Calculated properties

Task: estimate the PET-OMAD-S (machine-learned potential) result for Ba3SiS4O (R3m) (at 0.5 GPa).
Answer: volume per atom 26.9 Å³/atom

Task: estimate the Stillinger-Weber (force field) result for Cd3 S2 Se2 Zn1 (#156).
Answer: volume per atom 24.9 Å³/atom

Q: What does HSE06+D3 give for 1T-HfSe2 (#164) (+3% [1-100] uniaxial strain)?
A: The volume per atom is 26.0 Å³/atom.

Task: estimate the BEEF-vdW result for As2 Si1 Zr6 (#189).
Answer: volume per atom 20.0 Å³/atom

Task: estimate the DFT-PBEsol result for Co7 Nb1 (#225).
Answer: volume per atom 11.2 Å³/atom

Q: What does DFT (LDA) give for Hf1 N2 W1 (#174)?
A: The volume per atom is 11.2 Å³/atom.

Q: What does optB86b-vdW give for LaCrH6 (R-3m) (remark: not the ground state)?
A: The volume per atom is 9.3 Å³/atom.

Task: estimate the DFT-r2SCAN result for Al2 In3 N2 P3 (#160).
Answer: volume per atom 19.3 Å³/atom